First-principles data

When Br6 Na1 Pu1 Sc1 (space group #163) is calculated with r2SCAN+rVV10, the effective valence band density of states (300 K) is 4.3e+20 per cm³ and the spacing between the uppermost valence band and the next one of like spin is 0.00 eV.
We ran r2SCAN+rVV10 on C22H28N2NiO10 (space group #2) and found that its effective valence band density of states (300 K) is 4.6e+20 per cm³, its spacing between the uppermost valence band and the next one of like spin is 0.15 eV and its energy separation between the spin-up and spin-down valence-band maxima is 0.21 eV.
When GdNpO4 (space group P4/mmm) is calculated with r2SCAN meta-GGA, the effective valence band density of states (300 K) is 2.3e+20 per cm³, the spacing between the uppermost valence band and the next one of like spin is 0.00 eV and the energy separation between the spin-up and spin-down valence-band maxima is 1.16 eV.
When Mn1 O4 V1 (space group #7) is calculated with r2SCAN+U, the effective valence band density of states (300 K) is 3.5e+20 per cm³, the spacing between the uppermost valence band and the next one of like spin is 0.00 eV and the energy separation between the spin-up and spin-down valence-band maxima is 1.25 eV.
When Ba2 Ca1 O14 Si4 V2 (space group #1) is calculated with r2SCAN+U, the effective valence band density of states (300 K) is 1.5e+21 per cm³, the spacing between the uppermost valence band and the next one of like spin is 0.32 eV and the energy separation between the spin-up and spin-down valence-band maxima is 0.00 eV.
We ran r2SCAN+U+rVV10 on Cs1 I6 Sr1 Ti1 (space group #1) and found that its effective valence band density of states (300 K) is 1.4e+20 per cm³, its spacing between the uppermost valence band and the next one of like spin is 0.32 eV and its energy separation between the spin-up and spin-down valence-band maxima is 0.43 eV.
We ran r2SCAN+U on Al1 Cr1 In2 O6 (space group #146) and found that its effective valence band density of states (300 K) is 2.7e+20 per cm³, its spacing between the uppermost valence band and the next one of like spin is 0.10 eV and its energy separation between the spin-up and spin-down valence-band maxima is 0.99 eV.
When GdFeO3-type SmTiO3 is calculated with r2SCAN+U, the effective valence band density of states (300 K) is 9.2e+20 per cm³ and the spacing between the uppermost valence band and the next one of like spin is 0.00 eV.